According to HSEsol, Ba2Sb2Te5 in P2_12_12_1, No. 19 (NM calculation) has a calculated band-gap energy of 0.99 eV.
According to r2SCAN+rVV10, bismuth niobium oxide (BiNbO5) in P-1, No. 2 has a calculated density of 6.56 g/cm^3, an energy relative to competing phases of 36 meV/atom and an atomisation energy per atom of 5.36 eV atom⁻¹.
At the a learned potential, harmonic, on a structure that the potential relaxed and DFT didn't level, aluminum tantalum nitride (AlTa3N6) in C2/m, No. 12 shows a lowest zone-center optical phonon frequency (MLIP, imaginary shown as negative) of 44 1/cm, a highest Γ-point phonon frequency without LO-TO splitting (machine-learning potential) of 1005 1/cm, a MLIP-predicted frequency of the softest cell-doubling mode (negative for an unstable mode) of 25 1/cm, a largest imaginary phonon frequency from a machine-learning potential (given as negative, 0 if none) of 0 1/cm, a maximum phonon frequency (machine-learning potential) of 1014 1/cm and a MLIP-predicted mean phonon wavenumber of 422 1/cm.
According to the RPA on formation and cohesion (on r2SCAN's orbitals), Ba2OTe in P4/nmm, No. 129 has an ACFDT-RPA formation energy of -2.49 eV atom⁻¹ and a RPA cohesive energy of 4.55 eV atom⁻¹.
At the GGA-PBEsol level, the (011) facet of VSn2 intermetallic in Fddd, No. 70 shows a surface energy of 1.11 J/m².
At the r²SCAN level, ordered Fe3Ge0.5Si0.5 in P4/mmm, No. 123 shows an elastic shear modulus of 45 GPa and a Young modulus of 124 GPa.
At the r²SCAN level, lanthanum manganese iridium nitride (La2MnIrN4) in I4_1/a, No. 88 (remark: the magnetic order is undecided) shows a net magnetic moment μ of 0.00 μB/atom.
According to r²SCAN, the (111) facet of KSrNbVO6 in Fddd, No. 70 has a surface energy of 0.88 J/m².
At the GGA-PBEsol level, iron beryllium silicide (Fe4Be3Si) in I4/mcm, No. 140 shows a calculated density of 6.14 g/cm^3, an energy relative to competing phases of 104 meV/atom and a Fermi-level density of states of 0.58 per eV per atom.
According to r²SCAN, strontium gold arsenide (SrAuAs) in P6_3/mmc, No. 194 has a cell volume per atom of 24.8 Å3/atom.
According to r2SCAN+rVV10, the (01-14) facet of sodium magnesium scandium telluride (Na2MgSc2Te5) in P3m1, No. 156 has a surface energy of 0.48 J/m².
According to HSE, CaRu2O5 in Pnma has a calculated minimum vertical gap between the valence and conduction bands of 1.71 eV and a calculated density of 6.25 g/cm^3.
According to r²SCAN, nickel niobium nitride (NiNb2N3) in P-62m, No. 189 has a cell volume per atom of 10.8 Å3/atom.
According to r2SCAN+U, strontium cobalt oxide (SrCoO2) in I-42d, No. 122 has a maximum local moment m_max of 2.47 Bohr magnetons, a saturation magnetisation μ_0M_s of 0.00 T and a min(E_non-FM) − EFM of -13 meV per magnetic atom.
At the r2SCAN+rVV10 level, CuTiO2(TeO3) in P-1, No. 2 shows a calculated band-gap energy of 1.48 eV.
At the r2SCAN+U level, strontium lanthanum manganese oxide (SrLa2MnO6) in P2_1/m, No. 11 shows a net magnetic moment μ of 0.00 μB/atom.
According to r2SCAN+rVV10, CoAl2S4 in P21/m has a net magnetic moment μ of 0.00 μB/atom.
At the r²SCAN level, the (110) surface of MnFeSn in Pnma shows an electron work function of 4.24 eV.
At the r2SCAN+rVV10 level, niobium aluminum carbide (NbAl4C4) in P-3m1, No. 164 (NM calculation) shows a formation energy from the elements of -0.25 eV atom⁻¹.
According to r²SCAN, scandium germanide (ScGe) in Cmcm, No. 63 has a net magnetic moment μ of 0.00 μB/atom.
At the r2SCAN+rVV10 level, protactinium telluride (PaTe2) in P-3m1, No. 164 shows a cell volume per atom of 38.4 Å3/atom.
According to r²SCAN, the (001) surface of Ca2Fe3RuGe4 in P1 has a surface energy of 1.17 J/m².
According to r²SCAN, ScGaSiO5 in P-1, No. 2 has a calculated minimum vertical gap between the valence and conduction bands of 4.89 eV.
According to r2SCAN+rVV10, lithium barium copper telluride (Li3BaCuTe3) in Pmm2, No. 25 has a net magnetic moment μ of 0.00 μB/atom.